Computed values

formula  symmetry  system  theory  result
hexagonal Zr2MoB6 (zirconium molybdenum boride)  P6/mmm, hexagonal  (10-10) slab, 13.9 Å thick film  DFT-r2SCAN  average nearest-neighbor distance 1.991 Å; slab thickness between the outermost nuclei 12.52 Å; minimum nearest-neighbour distance 1.664 Å
hexagonal Ta3Te4 (tantalum telluride)  P6_3/m, hexagonal  (0001) slab, 3.6 Å thick film  DFT-HSE06  vacuum work function 4.15 eV